Simulation summary

compound & space group & case & method & remark & result \\
\hline
Mg2ZrSnO6 & P4/mmm & - & r2SCAN & doubtful & hole eff. mass (directional harmonic avg.) 1.431 mₑ \\
MgTiO3 & C2/m, monoclinic & +3% (001) biaxial strain & PBE & - & hole eff. mass (directional harmonic avg.) 2.989 mₑ \\
HfZr2TiO8 & I-42m & -1.6% uniaxial strain along [001] & PBE & doubtful & hole eff. mass (directional harmonic avg.) 1.708 mₑ \\
Ba2NF & P-3m1, trigonal & biaxially strained by +4.5% in the (0001) plane, cell otherwise fixed & PBE & - & hole eff. mass (directional harmonic avg.) 3.029 mₑ; energy relative to the unstrained structure 31.68 meV/atom; half-trace of the in-plane stress tensor (compression negative) 4.533 GPa \\
ZrO2 & Pca21, orthorhombic & - & PBEsol & - & hole eff. mass (directional harmonic avg.) 1.931 mₑ \\
AlGaO3 & Cm, monoclinic & - & PBE+D4 & doubtful & hole eff. mass (directional harmonic avg.) 3.130 mₑ \\
HfGeO4 & I-4m2, tetragonal & - & PBE & - & hole eff. mass (directional harmonic avg.) 3.863 mₑ \\
Sr2ZrHfO6 & I4/m, tetragonal & - & vdW-DF-C09 & doubtful & hole eff. mass (directional harmonic avg.) 2.540 mₑ \\
ordered GaP0.25As0.75 & P3m1, trigonal & at 6 gigapascals & PBE & - & hole eff. mass (directional harmonic avg.) 0.158 mₑ \\
ordered Sc0.5Ga0.5N & R-3m, rhombohedral & using the ScInN2 cell parameters & PBE & - & hole eff. mass (directional harmonic avg.) 0.591 mₑ \\
ordered GeS0.5Se0.5 & Pmn21, orthorhombic & -1.2% (010) biaxial strain & TASK & doubtful & hole eff. mass (directional harmonic avg.) 0.254 mₑ \\
GeF2 & Pnma, orthorhombic & [010] axis strained uniaxially by +3% & rev-vdW-DF2 & doubtful & hole eff. mass (directional harmonic avg.) 5.629 mₑ \\